We ran optB88-vdW//rev-vdW-DF2 on cleavage of AlCl3* into AlCl2* and Cl* on NiAl(110) with Al/Ni termination and 3.7 preadsorbed Cp per nm² (surface cell area 1.64 nm²) (remark: the same calculation in rev-vdW-DF2 missed its lab check on clean surfaces' barriers; an adsorbed state may be short-lived; the saddle has no imaginary mode on a rigid slab) and found that its activation barrier from the adsorbed reactant is 1.31 eV.
When Hf on In's site next to a vacancy of In in bixbyite In2O3 (Ia-3) (charge -1, spin 1/2, on the In site with 6 O at a mean 2.18 Å and the In site with 6 O at a mean 2.19 Å, about C1 symmetry, nucleus: In with 6 O at 2.10 to 2.27 Å, 2.22 Å from the atom with the most spin) is calculated with DD-PBE0 on HSE06 geometries (remark: this charge is never the stable one; the sign means little, as η is near 1), the quadrupole coupling eQVzz/h of ¹¹⁵In is 192 MHz.
We ran PBEsol on a F adatom on Ir(110) and found that its distance to the nearest Ir atom (at its lowest site) is 1.92 Å, its height above the clean surface's outermost atom (at its lowest site) is 1.91 Å, its Bader charge (at its lowest site) is -0.56 e and its magnitude of its Hirshfeld spin moment (at its lowest site) is 0.00 μB.
When titanium substituting for silicon with added hydrogen close to the interface between Si4O5N2 and Si(001) (Si side of interface 1, d = 3.1 Å) is calculated with HSE06 (remark: one site in one model; not checked against measurements), the binding energy (positive if bound) relative to a free H atom (charge 0 before and after) is 2.13 eV, the binding energy (positive if bound) relative to a free H atom (charge -1 before and after) is 2.07 eV, the binding energy (positive if bound) relative to a free H atom (Fermi level at mid-gap of Si) is 2.13 eV and the binding energy (positive if bound) relative to a free H atom (Fermi level at the CBM of Si) is 2.07 eV.
We ran r2SCAN molecular dynamics on the recoil ejection of Hf(NH3) from the surface of aminated monoclinic HfO2(001), with 3.8 bridging NH2 and 3.8 bridging OH per nm², then modified (added HF: 0.9 per nm²) (kick along the outward normal to the group Hf(NH3) as a whole, which has 5 Hf-O and 1 Hf-F bonds to the surface and whose Hf lies 2.72 Å below the highest atom, 1.06 nm² cell at 0 K, one trajectory after a recoil of 19.27 eV, the departing fragment being the kicked atoms with any ligands that hung on them, less any that have broken away) (remark: may be off, as the trajectory didn't conserve energy well) and found that its magnetic moment within the departing fragment's atomic spheres (at 130.3 fs) is 0.00 μB, its magnetic moment within the departing fragment's atomic spheres (at 161.8 fs) is 0.00 μB, its magnetic moment within the departing fragment's atomic spheres (at 196.3 fs) is 0.00 μB, its magnetic moment within the departing fragment's atomic spheres (at 241.3 fs) is 0.00 μB, its magnetic moment within the departing fragment's atomic spheres (at 292.3 fs) is 0.00 μB and its magnetic moment within the departing fragment's atomic spheres (at 347.8 fs) is 0.00 μB.
When HCO* → CH* + O* on Al/Cu-terminated θ-CuAl2(101) is calculated with harmonic transition-state theory on rev-vdW-DF2 (remark: this method missed its lab check on barriers; the surface itself rearranges), the log10 of the forward rate constant in s⁻¹ (200 °C) is 12.2, the log10 of the forward rate constant in s⁻¹ (300 °C) is 12.4 and the log10 of the forward rate constant in s⁻¹ (400 °C) is 12.5.
When the reaction Si2Cl6* → 2 SiCl3* on Co/Si-terminated CoSi(100) precovered with 2.6 CH2CHCH2 per nm² (1.17 nm² cell) is calculated with harmonic transition-state theory on optB88-vdW//rev-vdW-DF2 (remark: the same calculation in rev-vdW-DF2 missed its lab check on clean surfaces' barriers; may be too fast, as any rise to the separated fragments isn't counted), the log10 of the reaction probability per collision from the gas (300 °C, if the layer doesn't block it) is -4.2.
When the reaction N2H4 → NH2* + NH2* (dissociative adsorption) on bare Cu(100) surface (1.01 nm² surface cell) is calculated with transition-state theory on rev-vdW-DF2//r2SCAN+rVV10 (remark: r2SCAN+rVV10 missed its lab check on barriers), the log10 of the rate constant of crossing the barrier in s⁻¹ (from the adsorbed state, 400 °C) is 8.8.
When an In atom (with a share of the trapped electrons; neighbours O at 2.12, 2.14, 2.17, 2.23 and 2.24 Å; nearest metal In at 2.95 Å; 2.17 Å from the defect) at an O vacancy with one H 2.6 Å away (charge -1; as H on metal; the missing O was bonded to 3 In; the metals nearest to the vacant site are In at 1.6 Å, In at 2.2 Å, In at 2.5 Å, In at 2.8 Å and Ga at 3.0 Å) in amorphous In-Ga mixed oxide with a molar In-to-Ga ratio of 3:1 is calculated with HSE06 ΔSCF on r2SCAN geometries (remark: not checked against measurements; a learned potential made the glass; it may ionize in a larger cell; metals trap two of the electrons, and in HSE06 such forms are almost never as stable as charge +1; without the cell's charged background, about 0.2 eV higher per unit of positive charge), the core-level In 3d binding-energy shift (relative to its element's mean in the defect-free film) is -0.44 eV.
When a Zn atom (bonded to 5 O; 3.50 Å from the defect) at an O vacancy (charge +2; the missing O was bonded to 2 In and 2 Zn; nearest metals Zn at 1.8 Å, In at 2.3 Å, In at 2.3 Å, Zn at 2.8 Å and Ga at 3.3 Å) in amorphous multicomponent oxide with In, Ga and Zn cations in a mole ratio of 1:1:2 is calculated with LAK on r2SCAN geometries (remark: such values missed their lab check; a learned potential made the glass), the quadrupole coupling C_Q of ⁶⁷Zn is -25.5 MHz.
When Si on Al's site next to Si on Al's site in α-Al2O3 (R-3c) (charge -2, C3 symmetry, local vibrational mode: the highest of 2, 2-fold degenerate) is calculated with RPBE at r2SCAN's lattice (remark: its lab check passed, but had no case like this), the harmonic wavenumber is 962 cm-1.
We ran r2SCAN+rVV10 on Sr-doped monoclinic HfO2 (P21/c) with 3.12% of cation sites doped, charge-compensating O vacancies on 1.56% of O sites and uncompensated O vacancies on a further 1.56% (0 GPa, Hf31SrO62 quasirandom supercell, single configuration) and found that its mean Bader charge of Sr is 1.52 e, its mean Bader charge of Hf is 2.68 e and its mean Bader charge of O is -1.36 e.
When an O atom (bonded to 3 In; 3.75 Å from the defect) at interstitial H (charge -1; as a hydroxyl; nearest metals Zn at 2.2 Å, In at 2.4 Å, In at 2.5 Å, In at 2.7 Å and In at 3.1 Å) in amorphous In-Zn oxide (In:Zn = 5:1) is calculated with LAK on r2SCAN geometries (remark: such values missed their lab check; a learned potential made the glass; the structure isn't a minimum in HSE06; it may ionize in a larger cell; metals trap two of the electrons, and in HSE06 such forms are almost never as stable as charge +1; includes a lasting rearrangement of the glass), the quadrupole coupling C_Q of ¹⁷O is 5.34 MHz.
We ran PBEsol ΔSCF on r2SCAN geometries on the Mg_Ga–F_O center in beta-Ga2O3 (charge 0, on the O site with 3 Ga at 1.84 to 1.94 Å and the Ga site with 6 O at 1.94 to 2.07 Å, atom: O with 2 Ga at 1.80 to 1.91 Å and 1 Mg at 2.00 Å, 2.0 Å from the defect) (remark: such values missed their lab check) and found that its core-level O 1s binding-energy shift (relative to the same site in the perfect crystal) is -0.54 eV and its core-level O 1s binding-energy shift (relative to the mean over O's sites in the perfect crystal) is -0.76 eV.
We ran r2SCAN+rVV10//rev-vdW-DF2 on Ru(cyclo[C(CHCH3)CHCHCHCH]) adsorbed on Ru/Si-terminated CsCl-type RuSi(110) precovered with 12.3 Si per nm² (surface cell area 0.97 nm²) (remark: the same calculation in rev-vdW-DF2 missed its lab check on clean surfaces; the surface itself rearranges) and found that its formation energy (against Ru(s), CH4(g) and H2(g)) is 7.10 eV and its change in adsorption energy from the clean surface (positive if weaker) is -0.67 eV.
When wurtzite BeO doped with 16.7% Mg on the cation sites (no applied stress, one quasirandom Be40Mg8O48 supercell, single-domain homogeneous reversal by way of the h-BN-type structure) is calculated with r2SCAN+rVV10 (remark: this method missed its lab check; real films switch at far lower fields), the intrinsic coercive field from the path's steepest slope (forward) is 40.4 MV/cm and the intrinsic coercive field from the path's steepest slope (backward) is 40.5 MV/cm.
When the etch step (*N)2(*NH)Si(CH3) + HCl(g) → (*N)2(*NH)SiCl + CH4(g) (HCl replacing CH3) on (0001)-oriented β-Si3N4 covered by NH2 and NH species at respective areal densities of 6.0 and 6.0 per nm² (1.50 nm² surface cell) is calculated with transition-state theory on RPBE//r2SCAN+rVV10 (remark: r2SCAN+rVV10 missed its lab check on barriers; a higher saddle may lie on the way; the saddle may be that of another motion; this method's largest rise lies between other states), the log10 of the rate of crossing the barrier in s⁻¹ (from the gas at 1 Torr, per free site, 250 °C) is -9.8 and the log10 of the rate of crossing the barrier in s⁻¹ (from the gas at 1 Torr, per free site, 600 °C) is -4.3.
When the elementary step Si3H8* → SiH3SiHSiH3* + H* on the Si-terminated (210) surface of TiSi (cell with b < c < a) is calculated with harmonic transition-state theory on rev-vdW-DF2 (remark: this method missed its lab check on barriers; an adsorbate has partly split; it probably has a faster way to split), the log10 of the backward rate constant in s⁻¹ (300 °C, per site at unit coverages) is 6.0.
We ran HSE06 on r2SCAN geometries on InGaZnO4 (R3m) with B on 25% of the Zn sites (3.1×10²¹ cm⁻³) (crystal with Ga and Zn in separate layers, periodic array of neutral dopants, at the undoped r2SCAN lattice, site symmetry m, no spin-orbit coupling) (remark: this method missed its lab check; the host is distorted throughout the cell; another form is close in energy, and other methods may prefer it) and found that its computed change in the band gap (undoped host with as many electrons in jellium) is -0.244 eV, its rise of the absorption edge (undoped host with as many electrons in jellium) is 1.878 eV, its optical effective mass (undoped host with as many electrons in jellium) is 0.610 m_e and its unscreened plasma energy (undoped host with as many electrons in jellium) is 2.63 eV.
We ran PBEsol on polar orthorhombic ZrO2 with Ti substituting for 12.5% of the cations ((111) film, +2% biaxial strain, one Zr28Ti4O64 SQS, lowest-barrier unconstrained switching path found, 32 f.u.) (remark: not checked against measurements; the polar phase is strongly distorted) and found that its switching barrier is 3.5 meV per formula unit.
When the band of the Al-C stretch of CH3 bonded to Al (mixed with the rock of CH3 bonded to Al; one mode per cell) at the reacting site after the step AlMe3 → AlMe2* + Me* on bare Rh(111) surface (cell area 1.0 nm²) is calculated with rev-vdW-DF2 (remark: not checked against measurements; the product may have lower forms), the infrared intensity (per cell, field normal to the surface) is 18 km/mol.
When Nb on Zr's site in monoclinic ZrO2 (P21/c) (charge 0, spin 1/2, about C1 symmetry, nucleus: Zr with 7 O at 2.04 to 2.28 Å, 3.32 Å from the atom with the most spin) is calculated with r2SCAN on HSE06 geometries (remark: hardly checked against measurements for such a metal; the isotropic part lacks core polarization; in a test radical the isotropic part was over 25% off the all-electron value), the axial ⁹¹Zr hyperfine coupling b (A∥ = a + 2b) is -0.36 MHz.
When the reaction Ru(C6H6)(tmm)* + O* → Ru(CH2C(CH)CH2)(C6H6)* + OH* on Ru(0001) precovered with 10.1 O per nm² (1.59 nm² cell, tmm: trimethylenemethane) is calculated with harmonic transition-state theory on optB88-vdW//rev-vdW-DF2 (remark: the same calculation in rev-vdW-DF2 missed its lab check on clean surfaces' barriers; may be too fast, as any rise to the separated fragments isn't counted), the log10 of the forward rate constant in s⁻¹ (200 °C, per site at unit coverages) is 3.0, the log10 of the forward rate constant in s⁻¹ (300 °C, per site at unit coverages) is 4.7 and the log10 of the forward rate constant in s⁻¹ (400 °C, per site at unit coverages) is 6.0.
We ran r2SCAN on HSE06 geometries on Na_Al in AlN (charge +2, spin 1, about C3v symmetry, nucleus: N with 3 Al at 1.89 to 1.92 Å and 1 Na at 2.21 Å, with the most spin, mean of 3 alike) (remark: the ground state is unsure; may be spin-contaminated; in a test radical the isotropic part was over 25% off the all-electron value) and found that its isotropic ¹⁴N hyperfine coupling a is 20.7 MHz and its axial ¹⁴N hyperfine coupling b (A∥ = a + 2b) is 17.5 MHz.